Calculated properties

When In₂GaI₈ (#12) is calculated with r²SCAN+rVV10, the VB1–VB2 splitting in the spin channel of the VBM is 0.87 eV.